Calculations on C substituting for Ge (next to 2 Ge and 2 Si) in Sn3Ge4Si5 (Pm) (1 in 8) with PBEsol yield a near-Fermi-level density of states (DOS, window half-width ≈ 0.4 eV) of 0.146 states/eV per atom. With HSE06, we obtain for neutral Pd on the Nb site in BiPd<sub>9</sub>Nb<sub>2</sub> (P4/mmm) (24-atom cell) a near-Fermi-level density of states (DOS, window half-width ≈ 0.4 eV) of 0.351 states/eV per atom. Calculations on substitutional Cd on the Pd site (10-fold site) in SnPdSc (P-62c) (1 in 12) with PBEsol (remark: doubtful) yield a near-Fermi-level density of states (DOS, window half-width ≈ 0.4 eV) of 0.387 states/eV per atom. With r2SCAN, we obtain for a neutral Ti vacancy in TiV2MoN4 (P3m1) (32-atom cell) a near-Fermi-level density of states (DOS, window half-width ≈ 0.4 eV) of 0.418 states/eV per atom. With optB88-vdW, we obtain for substitutional Si on the Ge site (site 4 of 4) in SnGe (Cm) (1 in 16) a near-Fermi-level density of states (DOS, window half-width ≈ 0.4 eV) of 0.158 states/eV per atom. With r²SCAN+SOC, we obtain for K substituting for Ta in theta-TaN (P-6m2) (1 in 18) a near-Fermi-level density of states (DOS, window half-width ≈ 0.4 eV) of 0.243 states/eV per atom. With r2SCAN, we obtain for a neutral missing O atom in LaLuO<sub>2</sub> (R-3m) (28-atom cell) a near-Fermi-level density of states (DOS, window half-width ≈ 0.4 eV) of 0.247 states/eV per atom. With optPBE-vdW, we obtain for W2Ir3Zn (P4/mmm) (remark: doubtful) a near-Fermi-level density of states (DOS, window half-width ≈ 0.4 eV) of 0.471 states/eV per atom. Calculations on Ti<sub>3</sub>Al<sub>4</sub>C<sub>6</sub> (R-3m) with HSE06 yield a near-Fermi-level density of states (DOS, window half-width ≈ 0.4 eV) of 0.108 states/eV per atom, a shear modulus (VRH average) of 143.1 GPa, a Hill-averaged Young's modulus of 351.3 GPa, a second-order elastic constant C<sub>11</sub> of 427.7 GPa, a second-order elastic constant C<sub>12</sub> of 153.4 GPa and a second-order elastic constant C<sub>13</sub> of 89.81 GPa. With HSE06, we obtain for Mn6GaGe (P-6m2) a near-Fermi-level density of states (DOS, window half-width ≈ 0.4 eV) of 0.399 states/eV per atom, a spin polarization around the Fermi energy of -33.68 % and a largest atomic spin magnetic moment of 3.407 Bohr magnetons. Calculations on Cd substituting for In (11-fold site) in CaPtIn5 (P4/mmm) (1 in 20) with mBEEF yield a near-Fermi-level density of states (DOS, window half-width ≈ 0.4 eV) of 0.316 states/eV per atom. With LDA, we obtain for perovskite IrSrO<sub>3</sub> (Pnma) a near-Fermi-level density of states (DOS, window half-width ≈ 0.4 eV) of 0.634 states/eV per atom.